Computed values

crystal  system  theory  surface energy [J/m2]
rock salt lanthanum monosulfide (110)  half a layer of LaS termination above LaS  r²SCAN+rVV10  1.19